Computed values

r2SCAN with HSE06 band edges predicts that LaSn3/AlSb (001) (remark: this method failed its lab check) has an electron barrier of 0.75 eV and a hole barrier of 0.82 eV. r2SCAN+rVV10 with HSE06 band edges predicts that the LuS (100) (Fm-3m)/Ca3WO6 (010) (P21/c) interface (remark: this method failed a lab check: a barrier's change between two metals on one substrate) has an electron barrier of 0.22 eV and a hole barrier of 4.40 eV. r2SCAN with HSE06 band edges gives Ni2Ga3 on Ge(001) (remark: this method failed its lab check) an electron barrier of 0.53 eV and a hole barrier of 0.12 eV. r2SCAN predicts that Ti substituting for Ni at the NiSi(010)/Si(001) interface (2D concentration of 1.69×10¹⁴ atoms per cm²) (remark: another sort of site lies lower; an idealized interface; this method failed its lab check) has an electron barrier of 0.53 eV and a hole barrier of 0.25 eV.